Simulation summary

amorphous mixed oxide of indium, gallium and zinc in the atomic proportions 1:4:1, O atom (neighbours Ga at 1.84 Å (which has 4 O), Zn at 1.98 Å (4 O), Zn at 2.09 Å (4 O), Zn at 2.16 Å (4 O)), defect-free, quenched sample 8, 1 eV broadening, energy scale calibrated to ZnO's measured peak by r2SCAN with a full core hole (remark: such values missed their lab check; a learned potential made the glass) → leading-edge position of the O K-edge XAS at σ_abs = 0.25 Mb 532.42 eV, O K-edge XAS intensity-weighted average energy (IWAE, 528–548 eV) 538.40 eV, oxygen K-edge absorption peak energy (1st of 3 peaks) 535.1 eV, O K-edge photoabsorption peak location (no. 2 of 3) 537.9 eV, hν at O K-edge XAS peak 3 of 3 545.4 eV
amorphous InGaZnO4 cooled from the melt at 270 K/ps, O atom (neighbours Ga at 1.85 Å (which has 4 O), Ga at 1.85 Å (4 O), In at 2.26 Å (5 O); 2.37 Å from the defect) at an O vacancy (charge +2; the missing O was bonded to 2 Ga and 1 Zn; nearest metals Ga at 2.1 Å, Ga at 2.7 Å, Zn at 2.7 Å, Ga at 3.4 Å and Zn at 3.9 Å), 1 eV broadening, energy scale calibrated to ZnO's measured peak by LAK with a full core hole on r2SCAN geometries (remark: such values missed their lab check; a learned potential made the glass) → leading-edge position of the O K-edge XAS at σ_abs = 0.25 Mb 532.27 eV, O K-edge XAS intensity-weighted average energy (IWAE, 528–548 eV) 538.48 eV, oxygen K-edge absorption peak energy (1st of 2 peaks) 534.0 eV, O K-edge photoabsorption peak location (no. 2 of 2) 539.1 eV